Simulation summary

BEEF-vdW on rescaled rev-vdW-DF2 geometries predicts that Sb-substituted Mo(111) (one host atom replaced in the top layer) (remark: the same calculation in rev-vdW-DF2 missed its lab check on pure metals) has a substitution energy of Sb for Mo (Sb referenced to gas-phase SbH<sub>3</sub> minus 3/2 H<sub>2</sub>, Mo to solid Mo) of -3.52 eV and a ΔE<sub>seg</sub> (this site minus the equivalent site at 5.2 Å depth) of -3.29 eV. BEEF-vdW on rescaled rev-vdW-DF2 geometries gives Br_Mo defect 1.2 Å beneath the Si-terminated hexagonal MoSi<sub>2</sub>(10-11) surface (Br relaxes off the site) (remark: the same calculation in rev-vdW-DF2 missed its lab check on pure metals; metastable, as the impurity lies lower away from the site) an incorporation energy of Br in place of Mo (Br supplied by gaseous HBr minus ½ H<sub>2</sub>, displaced atom going to crystalline Mo) of 1.39 eV.